First-principles data

Si-doped tetragonal ZrO2 (P42/nmc) with 6.25% of the cation sites substituted, clamped to the polar phase's (001) plane at +1% biaxial strain, in its own lowest orientation, one quasi-random Zr30Si2O64 cell by r2SCAN+rVV10 (remark: this method missed its lab check; the tetragonal cell is distorted, and is tetragonal only on average) => mean static permittivity (at fixed strain) 37.1, static permittivity normal to the film (at fixed strain, with its fourfold axis in the film's plane) 44.9, lowest principal static permittivity (at fixed strain) 19.7, middle principal static permittivity (at fixed strain) 31.8, highest principal static permittivity (at fixed strain) 59.9
P21/c monoclinic phase of HfO2 with Ti dopants occupying 6.25% of cation sites, clamped to the polar phase's (111) plane at +1% biaxial strain, in its own lowest orientation, one quasi-random Hf30Ti2O64 cell by DFT (LDA) (remark: not checked against measurements; the monoclinic phase is strongly distorted) => mean static permittivity (at fixed strain) 28.4, static permittivity normal to the film (at fixed strain, with its long axis at about 55° to the film's normal, its twofold axis at about 55° to the film's normal and the normal within its acute angle) 21.5, mean optical permittivity 5.08, lowest principal static permittivity (at fixed strain) 16.6, middle principal static permittivity (at fixed strain) 24.8, highest principal static permittivity (at fixed strain) 43.8
anatase TiO2 supercell of 8 formula units with 1 Y substituting for Ti and 1 Cl for O, lowest arrangement found, stress-free, space group Cm, the ideal anatase cell's axes a ≤ b, single domain at 0 K and fixed strain by r2SCAN+rVV10 with PBEsol's Born charges and ε∞ (remark: this method missed its lab check; a very soft mode makes the permittivity uncertain along one axis; functionals disagree over twofold along one direction; functionals give different space groups; the cell is polar, so this may be a frozen ferroelectric's response) => mean static permittivity 92.7, static permittivity along a 210, static permittivity along b 40.9, static permittivity along c 26.6
vacancy-compensated La-doped Pca2₁ Hf0.5Zr0.5O2, La on 6.25% of cation sites and vacancies on 1.56% of O sites, stress-free, one quasi-random Hf15Zr15La2O63 cell by DFT-HSE06 => mean static permittivity (at fixed strain) 23.8, static permittivity along the long axis a (at fixed strain) 20.9, static permittivity along b (at fixed strain) 24.9, static permittivity along the polar axis c (at fixed strain) 25.7
monoclinic (P21/c) ZrO2 with Nb on 3.12% of the cation sites and N on 1.56% of the anion sites, stress-free, one quasi-random Zr31NbO63N cell by DFT-r2SCAN => mean static permittivity (at fixed strain) 20.6, lowest principal static permittivity (at fixed strain) 16.7, middle principal static permittivity (at fixed strain) 21.9, highest principal static permittivity (at fixed strain) 23.3
Sc/F co-substituted polar orthorhombic HfO2, Sc at 3.12% of the cation sublattice and F at 1.56% of the anion sublattice, stress-free, one quasi-random Hf31ScO63F cell by DFT-r2SCAN => mean static permittivity (at fixed strain) 21.4, static permittivity along the long axis a (at fixed strain) 19.0, static permittivity along b (at fixed strain) 23.1, static permittivity along the polar axis c (at fixed strain) 21.9
vacancy-compensated La-doped Pca2₁ Hf0.5Zr0.5O2, La on 6.25% of cation sites and vacancies on 1.56% of O sites, (001) film at 0% biaxial strain, one quasi-random Hf15Zr15La2O63 cell by DFT (LDA) (remark: not checked against measurements) => mean static permittivity (at fixed strain) 23.7, static permittivity normal to the film (at fixed strain) 25.0, mean optical permittivity 5.29, static permittivity along the long axis a (at fixed strain) 20.9, static permittivity along b (at fixed strain) 25.1, static permittivity along the polar axis c (at fixed strain) 25.0
tetragonal (P42/nmc) Hf0.5Zr0.5O2 with Si on 3.12% of the cation sites and uncompensated vacancies on 1.56% of the O sites, stress-free, one quasi-random Zr16Hf15SiO63 cell by DFT-PBEsol (remark: the same calculation in r2SCAN+rVV10 missed its lab check; functionals disagree widely) => mean static permittivity (at fixed strain) 50.6, lowest principal static permittivity (at fixed strain) 21.8, middle principal static permittivity (at fixed strain) 60.8, highest principal static permittivity (at fixed strain) 69.3
monoclinic (P21/c) ZrO2 with Sc on 6.25% of the cation sites and F on 3.12% of the anion sites, stress-free, one quasi-random Zr30Sc2O62F2 cell by DFT (LDA) => mean static permittivity (at fixed strain) 18.9, lowest principal static permittivity (at fixed strain) 15.8, middle principal static permittivity (at fixed strain) 19.8, highest principal static permittivity (at fixed strain) 21.3
vacancy-compensated Y-doped Pca2₁ HfO2, Y on 12.5% of cation sites and vacancies on 3.12% of O sites, stress-free, one quasi-random Hf28Y4O62 cell by DFT (LDA) => mean static permittivity (at fixed strain) 22.7, static permittivity along the long axis a (at fixed strain) 19.7, static permittivity along b (at fixed strain) 23.0, static permittivity along the polar axis c (at fixed strain) 25.5
monoclinic P21/c ZrO2 with 3.12% cation-site Sr doping and 1.56% of O sites vacant for charge compensation, stress-free, one quasi-random Zr31SrO63 cell by DFT (LDA) => mean static permittivity (at fixed strain) 19.5, lowest principal static permittivity (at fixed strain) 16.1, middle principal static permittivity (at fixed strain) 20.4, highest principal static permittivity (at fixed strain) 21.9
P21/c monoclinic phase of ZrO2 with Ce dopants occupying 12.5% of cation sites, clamped to the polar phase's (001) plane at +2% biaxial strain, in its own lowest orientation, one quasi-random Zr28Ce4O64 cell by r2SCAN+rVV10 (remark: not checked against measurements) => mean static permittivity (at fixed strain) 21.5, static permittivity normal to the film (at fixed strain, with its long axis in the film's plane and its twofold axis in the film's plane) 24.0, mean optical permittivity 5.07, lowest principal static permittivity (at fixed strain) 18.8, middle principal static permittivity (at fixed strain) 21.7, highest principal static permittivity (at fixed strain) 24.0
tetragonal HfO2 in P42/nmc with non-compensating O vacancies at 1.56% of the O sites, clamped to the polar phase's (111) plane at +2% biaxial strain, in its own lowest orientation, Hf32O63 cell by DFT (LDA) (remark: the same calculation in r2SCAN+rVV10 missed its lab check; the tetragonal cell is distorted, and is tetragonal only on average) => mean static permittivity (at fixed strain) 32.5, static permittivity normal to the film (at fixed strain, with its fourfold axis at about 55° to the film's normal) 26.1, lowest principal static permittivity (at fixed strain) 18.3, middle principal static permittivity (at fixed strain) 31.2, highest principal static permittivity (at fixed strain) 48.2
Al–Ga co-doped polar o-phase Hf0.5Zr0.5O2 (Pca2_1) with Al on 3.12% and Ga on 3.12% of cation sites, compensated by vacancies on 1.56% of O sites, stress-free, one quasi-random Hf15Zr15AlGaO63 cell by DFT-r2SCAN => mean static permittivity (at fixed strain) 25.4, static permittivity along the long axis a (at fixed strain) 20.7, static permittivity along b (at fixed strain) 26.7, static permittivity along the polar axis c (at fixed strain) 28.9
monoclinic P21/c ZrO2 with 6.25% cation-site La doping and 1.56% of O sites vacant for charge compensation, clamped to the polar phase's (001) plane at +1% biaxial strain, in its own lowest orientation, one quasi-random Zr30La2O63 cell by r2SCAN+rVV10 (remark: not checked against measurements) => mean static permittivity (at fixed strain) 21.4, static permittivity normal to the film (at fixed strain, with its long axis along the film's normal and its twofold axis in the film's plane) 17.8, mean optical permittivity 4.89, lowest principal static permittivity (at fixed strain) 17.5, middle principal static permittivity (at fixed strain) 23.1, highest principal static permittivity (at fixed strain) 23.5
polar orthorhombic (Pca21) HfO2 with Sc on 6.25% of the cation sites and compensating vacancies on 1.56% of the O sites, (001) film at 0% biaxial strain, one quasi-random Hf30Sc2O63 cell by DFT-r2SCAN (remark: not checked against measurements) => mean static permittivity (at fixed strain) 21.4, static permittivity normal to the film (at fixed strain) 22.3, mean optical permittivity 4.67, static permittivity along the long axis a (at fixed strain) 19.0, static permittivity along b (at fixed strain) 22.9, static permittivity along the polar axis c (at fixed strain) 22.3
Pca2₁ HfO2 with 12.5% Ce on the cation sites, (111) film at -2% biaxial strain, one quasi-random Hf28Ce4O64 cell by DFT-PBEsol (remark: not checked against measurements) => mean static permittivity (at fixed strain) 24.3, static permittivity normal to the film (at fixed strain) 25.7, mean optical permittivity 5.51, static permittivity along the long axis a (at fixed strain) 21.2, static permittivity along b (at fixed strain) 25.6, static permittivity along the polar axis c (at fixed strain) 26.0
tetragonal (P42/nmc) Hf0.5Zr0.5O2 with uncompensated vacancies on 1.56% of the O sites, clamped to the polar phase's (111) plane at -2% biaxial strain, in its own lowest orientation, one quasi-random Hf16Zr16O63 cell by r2SCAN+rVV10 (remark: this method missed its lab check; the tetragonal cell is distorted, and is tetragonal only on average) => mean static permittivity (at fixed strain) 23.4, static permittivity normal to the film (at fixed strain, with its fourfold axis at about 55° to the film's normal) 20.2, lowest principal static permittivity (at fixed strain) 16.4, middle principal static permittivity (at fixed strain) 23.4, highest principal static permittivity (at fixed strain) 30.4
MgO:Be (rock salt, 2 Be_Mg in 16 f.u.), one quasi-random cell, (111) film at -1% biaxial strain, space group P1, pseudocubic axes a ≤ b ≤ c, single domain at 0 K and fixed strain by DFT-PBEsol (remark: the same calculation in r2SCAN+rVV10 missed its lab check; r2SCAN+rVV10 misses the rise in permittivity seen in real (Be,Mg)O films) => mean static permittivity 10.2, static permittivity normal to the film 9.90, static permittivity along a 9.91, static permittivity along b 9.97, static permittivity along c 10.7
polar orthorhombic (Pca21) ZrO2, (001) film at +1% biaxial strain by DFT-PBEsol (remark: not checked against measurements) => mean static permittivity (at fixed strain) 27.6, static permittivity normal to the film (at fixed strain) 28.3, mean optical permittivity 5.52, static permittivity along the long axis a (at fixed strain) 23.4, static permittivity along b (at fixed strain) 31.0, static permittivity along the polar axis c (at fixed strain) 28.3
tetragonal (P42/nmc) HfO2 with In on 6.25% of the cation sites and compensating vacancies on 1.56% of the O sites, clamped to the polar phase's (111) plane at +2% biaxial strain, in its own lowest orientation, one quasi-random Hf30In2O63 cell by DFT-r2SCAN (remark: the same calculation in r2SCAN+rVV10 missed its lab check; the tetragonal cell is distorted, and is tetragonal only on average) => mean static permittivity (at fixed strain) 35.0, static permittivity normal to the film (at fixed strain, with its fourfold axis at about 55° to the film's normal) 33.3, lowest principal static permittivity (at fixed strain) 19.1, middle principal static permittivity (at fixed strain) 34.4, highest principal static permittivity (at fixed strain) 51.7
HfO2:(Y,Nb) in the polar Pca2₁ phase, on 6.25% and 6.25% of cation sites respectively, (001) film at 0% biaxial strain, one quasi-random Hf28Y2Nb2O64 cell by r2SCAN+rVV10 (remark: not checked against measurements) => mean static permittivity (at fixed strain) 22.2, static permittivity normal to the film (at fixed strain) 22.6, mean optical permittivity 4.81, static permittivity along the long axis a (at fixed strain) 19.7, static permittivity along b (at fixed strain) 24.2, static permittivity along the polar axis c (at fixed strain) 22.6
HfO2 (polar orthorhombic, Pca2_1) with Sc on 6.25% of cation sites and O-site vacancies of which 1.56% of O sites are compensating and 3.12% uncompensated, stress-free, one quasi-random Hf30Sc2O61 cell by DFT-PBEsol (remark: not checked against measurements) => mean static permittivity (at fixed strain) 22.6, mean optical permittivity 5.55, static permittivity along the long axis a (at fixed strain) 20.1, static permittivity along b (at fixed strain) 24.1, static permittivity along the polar axis c (at fixed strain) 23.4
monoclinic (P21/c) ZrO2 with Sr on 6.25% of the cation sites and compensating vacancies on 3.12% of the O sites, with the dopants filling adjacent cation planes in turn, normal to the polar phase's c axis, stress-free, Zr30Sr2O62 cell by DFT-PBEsol => mean static permittivity (at fixed strain) 20.4, lowest principal static permittivity (at fixed strain) 17.6, middle principal static permittivity (at fixed strain) 20.9, highest principal static permittivity (at fixed strain) 22.6